First-principles data

crystal  system  functional  remark  defect relaxation volume in charge state +1 at E_F = E_VBM [Å3]  ΔV_rel (q = +1, E_F = E_C) [Å3]  dE_f/dε_∥ ((001) biaxial strain, tension positive, charge state +1, E_F = E_VBM) [meV/%]  formation energy change per unit tensile strain under [100] uniaxial stress, q = +1, E_F at the valence band maximum [meV/%]
m-hafnium dioxide  (F_O–Zr_Hf) defect complex, global-minimum configuration found for each charge state  HSE06 hybrid DFT  not checked against measurements  0.7  0.8  9  25